DFT results

Compound	Space group	Case	Theory	Work function [eV]
In₃ZnPd₃Rh	P4/nmm	(1 0 0)-oriented surface	r2SCAN	4.59
BaY2O2	I4/mmm	(103) surface	r2SCAN+rVV10	2.77